Computed values

## Ti5Cu8Ga3 (Pm-3m)
PBEsol, quasi-harmonic to first order results
PBEsol coefficient of linear thermal expansion (CLTE) at 300 K, averaged over the three axes: 13.3 10⁻⁶/K
linear thermal expansivity α averaged from 300 K to 1000 K using the PBEsol functional: 13.8 10⁻⁶/K
PBEsol Grüneisen parameter γ at 300 K: 1.95
PBEsol temperature derivative of pressure at constant volume at 300 K: 5.79 MPa/K